Simulation summary

r2SCAN predicts that a dilute C impurity in NPtTi2 in Cmcm has an enthalpy of solution of C substituting for N of -0.95 eV, an enthalpy of solution of C substituting for N at the solubility limit of 0.32 eV and a change in supercell volume on replacing one nitrogen atom with carbon of 1.8 Å^3.

RPBE gives N2Zr5 in C2/c (compare: elements) a RPBE band gap of 0.00 eV.

r²SCAN+U gives BaCa2O8V2 (10-11) in P-3 an ionization energy of 7.34 eV.

the study of doping limits (r²SCAN, against HSE06's band edges) gives MgN2Ti in R-3m an n-type doping limit below the conduction band minimum of -0.28 eV, a VBM-referenced Fermi energy at the hole-doping limit of 0.81 eV and a min(n-type doping limit below CBM, p-type doping limit above VBM) of -0.28 eV.

r2SCAN gives Cd11CuHg12O24 in C2/m a volume of 15.5 Å^3/atom.

r²SCAN+rVV10 predicts that MgO5V2 in Cmcm has a shear modulus of 40 GPa and a Young's modulus (Y) of 108 GPa.

r2SCAN predicts that Ta2CH2 in P-3m1 has a crystal density of 13.67 g/cm³, an energy above the lowest-energy combination of other phases of 45 meV/atom, an E_coh of 6.03 eV per atom and a DOS at EF of 0.33 per eV per atom.

r2SCAN predicts that a dilute Cr impurity in niobium gallium carbide MAX phase has a solution energy of Cr of 0.65 eV, a solution enthalpy ΔH_sol of Cr at the solid solubility limit of 0.70 eV and a change in supercell volume due to one Cr atom of -1.9 Å^3.